{"formula": "the gas-phase abstraction SiH(CH3)3 + Br → Si(CH3)3 + HBr", "xc": "PBE0-D3(BJ)//ωB97X-D3(BJ)", "enthalpy change of the reaction at 298 K [kJ/mol]": 17.3}
{"formula": "gas-phase reaction Hf(CH3O)(MeCp)2(CH3) + cyclo[OSiH2OSiH2OSiH2] → Hf(OSiH2OSiH2OSiH2CH3)(CH3O)(MeCp)2", "case": "second reactant: a molecular model of a siloxane ring of three Si; surface modeled: silica", "xc": "PBE0-D3(BJ)//ωB97X-D3(BJ)", "remark": "not checked against measurements", "enthalpy change of the reaction at 298 K [kJ/mol]": -108.0}
{"formula": "the gas-phase ligand exchange NiCl2 + Zn(C2H5)2 → Ni(C2H5)Cl + Zn(C2H5)Cl", "xc": "r2SCAN-D4//ωB97X-D3(BJ)", "remark": "not checked against measurements", "enthalpy change of the reaction at 298 K [kJ/mol]": -37.9}
{"formula": "gas-phase reaction Ni(CH2CHCH2)2 + HI → Ni(CH2CHCH2)I + CH3CHCH2", "xc": "PW6B95-D3(BJ)//ωB97X-D3(BJ)", "remark": "the same calculation in ωB97M-V missed its lab check on transition metals' reaction enthalpies", "enthalpy change of the reaction at 298 K [kJ/mol]": -47.4}
{"formula": "gas-phase silylation Ti(N(CH3)2)2Cl2 + Si2H6 → Ti(N(CH3)2)2(SiH3)Cl + SiH3Cl", "xc": "PW6B95-D3(BJ)//ωB97X-D3(BJ)", "remark": "not checked against measurements", "enthalpy change of the reaction at 298 K [kJ/mol]": 89.5}
{"formula": "the gas-phase oxidative addition Ru(CH3)Cp(CO) + H2O → RuH(CH3)Cp(OH)(CO)", "xc": "CCSD(T)//ωB97X-D3(BJ)", "remark": "the same calculation in ωB97M-V missed its lab check on transition metals' reaction enthalpies; the path may end in a higher isomer of the product", "enthalpy change of the reaction at 298 K [kJ/mol]": 4.3}
{"formula": "gas-phase ligand-exchange reaction SiHCl(CH2CH3)2 + Zn(C2H5)2 → SiH(CH2CH3)3 + Zn(C2H5)Cl", "xc": "r2SCAN-D4//ωB97X-D3(BJ)", "remark": "not checked against measurements", "enthalpy change of the reaction at 298 K [kJ/mol]": -58.3}
{"formula": "the gas-phase silylation Ir(acac)(cod) + SiHCl3 → Ir(SiCl3)(cod) + Hacac", "case": "Hacac: acetylacetone (enol), acac: acetylacetonate, cod: 1,5-cyclooctadiene", "xc": "r2SCAN-D4//ωB97X-D3(BJ)", "remark": "not checked against measurements; an atom bridges the metal and another atom in the product", "enthalpy change of the reaction at 298 K [kJ/mol]": 93.3}
{"formula": "the gas-phase ligand exchange TaI5 + TiCl4 → TaClI4 + TiCl3I", "xc": "CCSD(T)//ωB97X-D3(BJ)", "remark": "not checked against measurements", "enthalpy change of the reaction at 298 K [kJ/mol]": -4.8}
{"formula": "gas-phase reaction Nb(CH3)3Cl2 + N2H4 → Nb(NH2NH)(CH3)3Cl + HCl", "xc": "PW6B95-D3(BJ)//ωB97X-D3(BJ)", "remark": "the same calculation in ωB97M-V missed its lab check on transition metals' reaction enthalpies", "enthalpy change of the reaction at 298 K [kJ/mol]": 9.5}